Computed values

According to DFT-r2SCAN, plutonium germanide (PuGe3) (space group Pm-3m) has an electrons per atom (filled shells, Pu 6d) of 2.8, a band centre from the Fermi level (filled shells, Pu 6d) of -4.50 eV, an electrons per atom (filled shells, Pu 5f) of 5.5, a band centre from the Fermi level (filled shells, Pu 5f) of -0.92 eV, an electrons per atom (filled shells, Ge 4s) of 1.3 and a band centre from the Fermi level (filled shells, Ge 4s) of -8.17 eV.

At the DFT-r2SCAN level, PTeO5 (space group Pnma) shows an electrons per atom (filled shells, O 2p) of 4.9 and a band centre from the Fermi level (filled shells, O 2p) of -4.51 eV.

At the DFT-r2SCAN level, intermetallic IrSn4 (space group Ccce) shows an electrons per atom (filled shells, Ir 5d) of 8.2, a band centre from the Fermi level (filled shells, Ir 5d) of -2.86 eV, an electrons per atom (filled shells, Sn 5s) of 1.5, a band centre from the Fermi level (filled shells, Sn 5s) of -7.07 eV, an electrons per atom (filled shells, Sn 5p) of 2.4 and a band centre from the Fermi level (filled shells, Sn 5p) of -3.43 eV.

At the DFT-r2SCAN level, intermetallic Ag9Au2Sn (space group P4/mmm) shows an electrons per atom (filled shells, Ag 4d) of 9.9, a band centre from the Fermi level (filled shells, Ag 4d) of -4.85 eV, an electrons per atom (filled shells, Au 5d) of 9.8, a band centre from the Fermi level (filled shells, Au 5d) of -4.32 eV, an electrons per atom (filled shells, Sn 5s) of 1.7 and a band centre from the Fermi level (filled shells, Sn 5s) of -7.48 eV.

According to DFT-r2SCAN, intermetallic Pd2PtBi (space group Pmma) has an electrons per atom (filled shells, Bi 6p) of 3.0 and a band centre from the Fermi level (filled shells, Bi 6p) of -4.49 eV.

According to r2SCAN+rVV10, cesium thallium magnesium bromide (CsTlMgBr4) (space group P2_1/m) has an electrons per atom (filled shells, Cs 5p) of 6.0, a band centre from the valence band top (filled shells, Cs 5p) of -6.85 eV, an electrons per atom (filled shells, Tl 6s) of 2.0, a band centre from the valence band top (filled shells, Tl 6s) of -3.37 eV, an electrons per atom (filled shells, Tl 6p) of 0.8 and an electrons per atom (filled shells, Br 4p) of 5.6.

According to r2SCAN+rVV10, C14H19NO3 (space group Cc) has an electrons per atom (filled shells, N 2p) of 3.8 and a band centre from the valence band top (filled shells, N 2p) of -5.51 eV.

According to DFT-r2SCAN, Eu2Si2O7 (space group P21/c) has an electrons per atom (filled shells, Eu 5d) of 1.1, a band centre from the valence band top (filled shells, Eu 5d) of -3.14 eV, an electrons per atom (filled shells, Eu 4f) of 6.2, a band centre from the valence band top (filled shells, Eu 4f) of -1.08 eV, an electrons per atom (filled shells, Si 3p) of 0.9 and a band centre from the valence band top (filled shells, Si 3p) of -4.31 eV.

At the DFT-r2SCAN level, intermetallic ZrTiCoIr (space group F-43m) shows an electrons per atom (filled shells, Ir 5d) of 7.9 and a band centre from the Fermi level (filled shells, Ir 5d) of -3.86 eV.

At the DFT-r2SCAN level, intermetallic Zr6PdGa (space group Pm-3) shows an electrons per atom (filled shells, Ga 4p) of 2.5 and a band centre from the Fermi level (filled shells, Ga 4p) of -2.19 eV.

According to DFT-r2SCAN, Ni6SbAs (space group P4/mmm) has an electrons per atom (filled shells, As 4s) of 1.7, a band centre from the Fermi level (filled shells, As 4s) of -12.76 eV, an electrons per atom (filled shells, As 4p) of 3.7 and a band centre from the Fermi level (filled shells, As 4p) of -5.77 eV.

According to r2SCAN+rVV10, C17H16N2O (space group P1) has an electrons per atom (filled shells, C 2p) of 2.8, a band centre from the valence band top (filled shells, C 2p) of -4.44 eV, an electrons per atom (filled shells, H 1s) of 0.7, a band centre from the valence band top (filled shells, H 1s) of -5.43 eV, an electrons per atom (filled shells, O 2p) of 4.8 and a band centre from the valence band top (filled shells, O 2p) of -3.44 eV.

According to DFT-r2SCAN, intermetallic Nb5Pt4Zn (space group P4/mmm) has an electrons per atom (filled shells, Nb 4d) of 4.3, a band centre from the Fermi level (filled shells, Nb 4d) of -2.40 eV, an electrons per atom (filled shells, Pt 5d) of 8.8, a band centre from the Fermi level (filled shells, Pt 5d) of -4.16 eV, an electrons per atom (filled shells, Zn 3d) of 9.9 and a band centre from the Fermi level (filled shells, Zn 3d) of -7.20 eV.

According to DFT-r2SCAN, yttrium indium germanide (Y4InGe3) (space group Pmm2) has an electrons per atom (filled shells, Y 4d) of 2.1, a band centre from the Fermi level (filled shells, Y 4d) of -1.92 eV, an electrons per atom (filled shells, In 5s) of 1.1, a band centre from the Fermi level (filled shells, In 5s) of -5.81 eV, an electrons per atom (filled shells, In 5p) of 2.3 and a band centre from the Fermi level (filled shells, In 5p) of -2.20 eV.

According to DFT-r2SCAN, gadolinium aluminum chromium sulfide (Gd3AlCrS7) (space group P1) has an electrons per atom (filled shells, Gd 5d) of 1.8, an electrons per atom (filled shells, Gd 4f) of 7.1, a band centre from the valence band top (filled shells, Gd 4f) of -6.10 eV, an electrons per atom (filled shells, Al 3p) of 1.6, an electrons per atom (filled shells, Cr 3d) of 4.8 and a band centre from the valence band top (filled shells, Cr 3d) of -2.54 eV.

At the r2SCAN+U level, AgMn7O12 (space group Im-3) shows an electrons per atom (filled shells, Ag 4d) of 9.9, a band centre from the Fermi level (filled shells, Ag 4d) of -1.75 eV, an electrons per atom (filled shells, Mn 3d) of 4.9, a band centre from the Fermi level (filled shells, Mn 3d) of -4.57 eV, an electrons per atom (filled shells, O 2p) of 5.0 and a band centre from the Fermi level (filled shells, O 2p) of -4.16 eV.